Simulation summary

With DFT (r2SCAN), we obtain for wolframite-type magnesium molybdate a formation energy from the elements of -2.49 eV atom⁻¹. Experiment gives MgMoO4 (C2/m) a formation enthalpy of -2.384 eV/atom (298 K).

With DFT (r2SCAN), we obtain for Hf₂TiGa (P4/mmm, No. 123) a D(EF) with spin-orbit interaction of 0.78 per eV per atom.

With DFT (r2SCAN), we obtain for Hf3Au (Pm-3n) a plasma frequency of 3.88 eV, an rms electron group velocity at EF of 4.01 ×10⁵ m/s and a product of resistivity and mean free path of 14.0 ×10⁻¹⁶ Ω m².

With r2SCAN+rVV10, we obtain for NaReH₂Cl₈ (P-1, No. 2) an elastic constant C45 of 1.5 GPa, an elastic constant C46 of 0.4 GPa and an elastic constant C56 of -0.1 GPa.